Calculated properties

Formula, Space group, Case, Theory, Remark, Result
rhombohedral ScW6O12, R-3, -, r²SCAN, -, V/N 12 Å^3/atom
monoclinic NaGdNiWO6, P21, -, HSE06, -, V/N 11 Å^3/atom
Al4AsP3, P3m1, -, HSE06, -, calculated direct gap Eg^dir 2.85 eV; calculated band gap including spin-orbit coupling 2.28 eV
Ba2LaAg5Se6, C2/m, -, r2SCAN+rVV10, -, net magnetic moment μ 0.0 μB/atom
hexagonal HfTi4N5 (20-23) surface, P63/mmc, -, r²SCAN, -, surface energy 2.4 J/m²
MgUZr22O24N16, Pm, -, r2SCANh, -, V/N 14 Å^3/atom
CaRu2O6, P-31m, -, HSE06, -, calculated bandgap 2.4 eV
orthorhombic Pa2CuAu3, Fmmm, -, r²SCAN, -, density 15.41 g/cm^3; signed distance to the hull of all other phases (positive above) 2 meV per atom; E_coh per atom 4.96 eV/atom; DOS at the Fermi level 0.37 per eV per atom
monoclinic BiAsSe3, P21/c, -, HSE06, -, calculated bandgap 1.1 eV
monoclinic Cd2GaAlAs2S2, P21, -, r²SCAN, -, calculated direct gap Eg^dir 1.61 eV
orthorhombic Cu24Al7Sb, Amm2, -, r²SCAN, -, ΔHf -0.1 eV/atom
rhombohedral La2WMoN6, R3, -, r²SCAN, -, density 8.11 g/cm^3; signed distance to the hull of all other phases (positive above) 9 meV per atom
Cd16PdTe15, I-43m, -, r²SCAN, -, density 5.70 g/cm^3; E_coh per atom 2.21 eV/atom
alpha-diniobium carbide, Pnma, -, r²SCAN, -, V/N 14 Å^3/atom
cubic FePd12Pt3 (1 1 0) surface, Im-3m, -, r²SCAN, -, surface energy 1.9 J/m²
rhombohedral magnesium hexafluorostannate, R-3, -, rev-vdW-DF2, -, net magnetic moment μ 0.0 μB/atom
trigonal BaC3F, P-3m1, -, r²SCAN, -, weighted surface energy γ̄ (Wulff shape) 0.70 J/m²; percentage area of the main crystallographic form in the equilibrium habit 62 %; flatness of the Wulff construction 3.8; elongation of the equilibrium crystal shape 1; ECS sphericity 0.71; energy of formation of a 5 nm nanocrystal -1.206 eV/atom
orthorhombic copper(II) chromate, Cmcm, -, r2SCAN+rVV10, -, ΔHf -1.5 eV/atom
tetragonal Sr2Pt5B2, P4/mmm, -, LDA, -, net magnetic moment μ 0.0 μB/atom
tetragonal Ba2AgWO6, I4/m, -, r2SCAN+U, -, bulk elastic modulus 118 GPa
trigonal Zn3BeTe4, P3m1, -, r2SCAN+rVV10, -, ΔHf -0.5 eV/atom
Cs2AuI5, I4mm, (100) surface, band alignment in G0W0 (on r2SCAN's bands), about 1.2 eV less on a face of like energy, G0W0 ionization potential 6.38 eV; depth of the G0W0 quasiparticle conduction band edge below the vacuum level 4.96 eV; G₀W₀ hole barrier Φh from Si at the lowest-energy surface 0.45 eV
tetragonal lithium indium telluride (1 1 0) surface, I-42d, "atoms: as cut, against: water", "band alignment (HSE06, as a correction to r2SCAN+rVV10)", -, HSE06 driving force for photocatalytic H₂ evolution at pH 7 1.08 eV; depth of the valence band edge below the water oxidation level at pH 7 with the HSE06 hybrid functional 0.16 eV; limiting driving force for water splitting at pH 7 (HSE06) 0.16 eV
trigonal GaAlS3, P31c, -, r2SCAN+rVV10, -, net magnetic moment μ 0.0 μB/atom
monoclinic Rb3BO4, P21/c, -, HSE06, -, calculated bandgap 4.4 eV
monoclinic Ba3Cd4O7 (1 0 2) surface, C2/m, -, r²SCAN, -, ionization potential (IP) 4.3 eV
orthorhombic Y2Cu2O5 (0 0 1) surface, Pna21, -, r²SCAN, -, surface energy 1.1 J/m²
monoclinic In5Te (2 0 -1) surface, Cm, -, r²SCAN, "on the In side of (20−1), next to In", r2SCAN E_act for CO2_ads dissociation 1.34 eV; energy barrier for dissociating gaseous CO2 on the surface (r²SCAN) 1.26 eV; r²SCAN transition state energy for dissociative chemisorption of CO2 1.26 eV
orthorhombic Y5Rh4, Pnma, -, r²SCAN, -, V/N 22 Å^3/atom
orthorhombic Ti2CoBeAl2, Cmcm, -, r²SCAN, -, V/N 14 Å^3/atom
NaNbSeS, P63mc, -, r2SCAN+rVV10, -, density 4.99 g/cm^3; signed distance to the hull of all other phases (positive above) 7 meV per atom; E_coh per atom 4.74 eV/atom
tetragonal Ta8InTe, P4/nmm, -, r2SCAN+rVV10, -, ΔHf 0.0 eV/atom